Crystal & Space group & System & Method & Remark & Result \\
\hline
the gas-phase protolysis MoO(CH3O)3Cl + CH3OH → MoO(CH3O)4 + HCl & - & - & r2SCAN-D4//ωB97X-D3(BJ) & the same calculation in ωB97M-V missed its lab check on transition metals' reaction enthalpies & enthalpy change of the reaction at 298 K 23.3 kJ/mol \\
fluorinated α-Al2O3(0001) with 10.2 F/nm² & - & reaction Al(N2H4)* + N2H4(g) → Al(N2H4)2* at a top Al atom (originally bonded to 3 F and 3 O), 1.37 nm² cell of a rebuilt version of the surface & r2SCAN+rVV10 & not checked against measurements; a state may be metastable; the surface has many rebuilt forms, and lower ones may exist & reaction energy of ligand uptake -1.59 eV \\
uncovered (111) face of iridium & - & band of the antisymmetric C-H stretch of CH3 bonded to Al and Ir (the lower in wavenumber of 2 such; one mode per cell) at the reacting site before the step Cl* + AlMe2* → AlMe2Cl (earlier: AlMe2Cl monomer dissociates at its bond to Cl), 1.0 nm² supercell & rev-vdW-DF2 & not checked against measurements & absolute IR intensity A per cell (E-field perpendicular to the surface) 0.0 km/mol \\
bixbyite In2O3 & - & P-for-O substitution (PO), charge +2, spin 1/2, about C1 symmetry, nucleus: In with 5 O at 2.11 to 2.23 Å and 1 P at 2.74 Å, 2.74 Å from the atom with the most spin & HSE06 hybrid DFT & this charge is never the stable one; the isotropic part lacks core polarization & ¹¹⁵In isotropic hyperfine constant -2.22 MHz; ¹¹⁵In dipolar hyperfine coupling T (A∥ = A_iso + 2T) 21.5 MHz \\
Pt & Fm-3m, cubic & migration of the Br interstitial, Br2 pressure of 1 bar, dilute limit assumed, compound phases excluded & r2SCAN+rVV10 + harmonic transition-state theory on rescaled r2SCAN geometries and vibrations & not checked against measurements; run without spin, though r2SCAN would give the crystal moments; the small cell strains the interstitial, raising its energy; the small cell strains the saddle, raising its energy & common logarithm of the permeability coefficient in atoms per metre per second at 100 °C -81.2; common logarithm of the permeability coefficient in atoms per metre per second at 400 °C -37.3; common logarithm of the permeability coefficient in atoms per metre per second at 800 °C -16.8 \\
SiH2I2* dissociation to SiH2I* and I* on the Co/Si-terminated CoSi(100) surface with 13.7 preadsorbed Si atoms per nm² & - & 1.17 nm² surface supercell & optB88-vdW//rev-vdW-DF2 & the same calculation in rev-vdW-DF2 missed its lab check on clean surfaces' barriers & energy barrier for the surface reaction from the adsorbed initial state 0.37 eV; activation energy of the reverse reaction from the separately adsorbed products 1.62 eV; apparent activation energy relative to the gas-phase reactant -0.34 eV \\
N2H4(ads) on clean Ti(0001) & - & coverage 0.84 per nm², reacted: split into 2 × NH2 (on Ti), 1 N-N bond opened & r2SCAN+rVV10 & this method missed its lab check; the slab's magnetism is unchecked; the slab's magnetism is probably much exaggerated; other products may be lower & ΔE_ads, reactive, from the gas phase (exothermic < 0) -5.49 eV \\
gas-phase reaction AlHCl2 + H2 → AlH2Cl + HCl & - & - & ωB97M-V//ωB97X-D3(BJ) & - & Eckart tunneling correction factor for the highest transition state at 100 °C 1; Eckart tunneling correction factor for the highest transition state at 200 °C 1; Eckart tunneling correction factor for the highest transition state at 300 °C 1; Eckart tunneling correction factor for the highest transition state at 400 °C 1 \\